When the (100) surface plane of ordered Hf$_{0.5}$Ti$_{0.5}$Ni (space group P2$_1$/m, #11) (14.2 Å thick) is calculated with mBEEF, the DOS near E$_F$ (about ±0.2 eV) is 0.716 states/eV per atom.
When neutral V$_\text{Ge}$ in Y$_2$MgGeO$_6$ (space group R$\bar{3}$, #148) (40-atom cell, chemical potentials of the pure elements) is calculated with r²SCAN, the formation enthalpy is 11.2 eV.
When BiSc$_2$Te (space group R$\bar{3}$m, #166) is calculated with PET-MAD-S 1.6 (machine-learned potential), the lowest q = 0 optical phonon frequency ν$_{opt}$ (minus sign if imaginary) is 95.45 cm^-1.
When neutral V$_\text{Zn}$ in ZnBa$_2$S$_3$ (space group Pnma, #62) (48-atom host supercell) is calculated with PBEsol (remark: doubtful: the moment doesn't fit the electron count, so bands are partly filled on this k-mesh), the net μ$_{spin}$ per cell is 1.712 μB and the highest spin magnetic moment among all atomic sites is 0.323 μB.
We ran r²SCAN+D3(BJ)-ATM on NbNa$_2$F$_6$ (space group P4$_2$/mnm, #136) and found that its DOS near E$_F$ (about ±0.4 eV) is 0.859 states/eV per atom.
When the (100) surface plane of AlGaAu$_2$Ca (space group I$\bar{4}$m2, #119) (4.1 Å thick) is calculated with AM05 (remark: doubtful: it includes the strain energy of another functional's geometry), the surface formation energy is 1.2 J m⁻².
We ran PBEsol on Ga$_2$Pd$_2$ScLa (space group P$\bar{3}$m1, #164) (remark: without LO-TO splitting) and found that its highest optical phonon frequency at Γ is 228 cm^-1.
We ran PBEsol on neutral V$_\text{As}$ (site 3 of 3) in Al$_2$Ga$_4$As$_3$Sb$_3$ (space group P3m1, #156) (36-atom cell, chemical potentials of the pure elements) and found that its formation enthalpy is 3.6 eV.
When Ge substituting for Si in Pd2Si (space group P4/nmm) (1 in 8) is calculated with PBEsol, the ΔE$_{sub}$ is 0.5 eV.
We ran vdW-DF-cx on the (100) surface of WCr5 (space group C2/m) (8.6 Å film) (remark: doubtful: it includes the strain energy of another functional's geometry) and found that its surface formation energy is 3.8 J m⁻².
We ran r²SCAN on Mo$_3$W$_6$Nb$_2$ (space group C2/m, #12) and found that its DOS near E$_F$ (about ±0.4 eV) is 0.457 states/eV per atom.
When the (110) surface plane of Cu$_8$Fe (space group I4/mmm, #139) (10.7 Å thick) is calculated with EV93 (remark: not the ground state), the DOS near E$_F$ (about ±0.2 eV) is 0.604 states/eV per atom, the near-E$_F$ spin polarization is -48.35 % and the highest spin magnetic moment among all atomic sites is 2.824 μB.
When Cd substituting for Zn in ScAg2ZnF7 (space group Imm2) (1 in 4) is calculated with PBEsol, the cell length a is 7.498 Å, the b-axis lattice constant is 10.76 Å, the cell length c is 7.766 Å, the average distance from the impurity site to the 6 nearest atoms is 2.199 Å and the relative change in volume per atom is 2.104 %.
We ran PBEsol on Au$_2$Pd$_8$Te (space group C2/m, #12) (remark: without LO-TO splitting) and found that its highest optical phonon frequency at Γ is 191 cm^-1.
We ran r²SCAN+rVV10 on monoclinic IrBaO$_3$ (space group C2/m, #12) and found that its DOS near E$_F$ (about ±0.4 eV) is 0.349 states/eV per atom, its near-E$_F$ spin polarization is -37.73 % and its highest spin magnetic moment among all atomic sites is 0.594 μB.
When the (100) surface of MgHg2S3 (space group Cmc21) (18.4 Å film) is calculated with rev-vdW-DF2, the theoretical electronic band gap is 1.1 eV.